Simulation summary

intermediate in the aqueous cleavage of the Si-Si bond of Si(OH)3-SiH3 (a cluster model of silicon) by F⁻, 1 further explicit water, etchant at 1 mol/L, associative path; at this point: adduct by B3LYP-D4/C-PCM → Si-Si bond distance (bond to the leaving group) 2.356 angstrom, internuclear separation R(Si–F) of the new bond 1.801 angstrom, ∠(new ligand–central atom–leaving group) 85 degrees
first intermediate in the aqueous oxidation of the Si-Si bond of SiH2(OH)-Si(SiH3)2GeH3 (a cluster model of SiGe) by H2O2, 3 further explicit waters, etchant at 1 mol/L, multistep oxidation; at this point: adduct by B3LYP-D4/C-PCM → Si-Si bond distance (bond to the leaving group) 2.374 angstrom
intermediate in the aqueous cleavage of the Si-Si bond of SiH2(OH)-SiH2CH3 (a cluster model of carbon-doped silicon) by OH⁻, 3 further explicit waters, etchant at 1 mol/L, associative path; at this point: adduct by B3LYP-D4/C-PCM → Si-Si bond distance (bond to the leaving group) 2.365 angstrom
the first transition state in the aqueous oxidation of the Si-Si bond of SiH2(OH)-Si(OH)3 (a cluster model of silicon) by H2O2, 3 further explicit waters, etchant at 1 mol/L, multistep oxidation; at this point: Si-O forms and 2 H transfers by B3LYP-D4/C-PCM → Si-Si bond distance (bond to the leaving group) 2.358 angstrom, abs(ν_imag) 518 1/cm, silicon–oxygen separation along the forming bond 1.987 angstrom, angle between the forming bond and the leaving-group bond 92 degrees
the fourth transition state in the aqueous cleavage of the Si-Si bond of SiF3-Si(SiH3)3 (a cluster model of silicon) by OH⁻, 3 further explicit waters, etchant at 1 mol/L, associative path; at this point: H transfer by B3LYP-D4/C-PCM → Si-Si bond distance (bond to the leaving group) 4.566 angstrom, abs(ν_imag) 870 1/cm
Si(OH)F₂-SiH₃ in water, before any attack on the bond shown by the dash by B3LYP-D4/C-PCM → Si-Si bond distance (bond to the leaving group) 2.332 angstrom
second intermediate in the aqueous cleavage of the Si-Si bond of Si(SiH3)2(OH)-SiH3 (a cluster model of silicon) by H2F3⁻, 3 further explicit waters, etchant at 1 mol/L, associative path; at this point: with the bond broken and a new group on the center by B3LYP-D4/C-PCM → Si-Si bond distance (bond to the leaving group) 4.125 angstrom, internuclear separation R(Si–F) of the new bond 1.644 angstrom, ∠(new ligand–central atom–leaving group) 100 degrees
intermediate in the aqueous cleavage of the Si-Si bond of Si(GeH3)(SiH3)(OH)-SiH3 (a cluster model of SiGe) by water, 3 further explicit waters, in pure water, direct path with no adduct; at this point: with the bond broken and a new group on the center by B3LYP-D4/C-PCM → Si-Si bond distance (bond to the leaving group) 4.058 angstrom
second intermediate in the aqueous cleavage of the Si-Si bond of Si(OH)-Si at a corner of a ten-atom cage cut from silicon and capped with H, as on a (111) face (a cluster model of silicon) by HF, 3 further explicit waters, etchant at 1 mol/L, associative path; at this point: with the bond broken and a new group on the center by B3LYP-D4/C-PCM → Si-Si bond distance (bond to the leaving group) 4.146 angstrom, internuclear separation R(Si–F) of the new bond 1.641 angstrom, ∠(new ligand–central atom–leaving group) 143 degrees
gaseous Si(SiH3)F3⁺, doublet, cation of: trifluoro(silyl)silane by ωB97X-D3(BJ) → Si–Si distance 2.680 angstrom, center–ligand internuclear distance R(Si–F) 1.550 angstrom, F-Si-F angle (at the central atom) 116 degrees, F-Si-Si angle (at the central atom) 102 degrees
second transition state in the aqueous cleavage of the Si-Si bond of Si(OH)F-Si on an edge of a ten-atom cage cut from silicon and capped with H, as on a (100) face (a cluster model of silicon) by water, 3 further explicit waters, in pure water, direct path with no adduct; at this point: 2 H transfers by B3LYP-D4/C-PCM → Si-Si bond distance (bond to the leaving group) 4.141 angstrom, abs(ν_imag) 840 1/cm
second transition state in the aqueous cleavage of the Si-Si bond of Si(SiH3)3-SiH3 (a cluster model of silicon) by F⁻, 3 further explicit waters, etchant at 1 mol/L, direct path with no adduct; at this point: Si-O forms and H transfer by B3LYP-D4/C-PCM → Si-Si bond distance (bond to the leaving group) 4.678 angstrom, abs(ν_imag) 1030 1/cm, silicon–oxygen separation along the forming bond 2.352 angstrom, angle between the forming bond and the leaving-group bond 35 degrees